With DFT-HSE06, we obtain for the Zr–H complex (Zr_Hf–H_i) in m-hafnia (spin-polarized, total moment 1 μB at charge state 0 and 0 μB at charge state -1, not the lowest-energy structure but a metastable one at charge state -1) (remark: one charge is never the lowest (negative U); a lower electronic state was found; such values missed their lab check) a lattice relaxation energy in charge state 0, starting from the relaxed structure of charge state -1 of 0.80 eV, an electron–phonon coupling strength (Huang–Rhys factor) in charge state 0, from the geometry of charge state -1 of 21, an energy of the effective phonon mode at charge 0, 1D configuration coordinate for the 0/-1 transition of 30 meV, a lattice relaxation energy in charge state -1, starting from the relaxed structure of charge state 0 of 0.63 eV, an electron–phonon coupling strength (Huang–Rhys factor) in charge state -1, from the geometry of charge state 0 of 15 and an energy of the effective phonon mode at charge -1, 1D configuration coordinate for the 0/-1 transition of 30 meV.
Calculations on a Pd atom occupying a Si lattice site in quartz (silicon dioxide) (P3_221) (spin-polarized, total moment 2 μB at charge state 0 and 1 μB at charge state -1, not the lowest-energy structure but a metastable one at charge state 0) with HISS (remark: a lower state was found; such values missed their lab check) yield a lattice relaxation energy in charge state 0, starting from the relaxed structure of charge state -1 of 1.05 eV, an electron–phonon coupling strength (Huang–Rhys factor) in charge state 0, from the geometry of charge state -1 of 38, an energy of the effective phonon mode at charge 0, 1D configuration coordinate for the 0/-1 transition of 20 meV, a lattice relaxation energy in charge state -1, starting from the relaxed structure of charge state 0 of 1.11 eV, an electron–phonon coupling strength (Huang–Rhys factor) in charge state -1, from the geometry of charge state 0 of 36 and an energy of the effective phonon mode at charge -1, 1D configuration coordinate for the 0/-1 transition of 23 meV.